Simulation summary

| formula | symmetry | method | HfN–HfC mixing energy (Fm$\bar{3}$m endmembers as reference) [meV/atom] |
|---|---|---|---|
| Hf4C3N | Pm-3m | PET-OMAD-S (machine-learned potential) | -65.21 |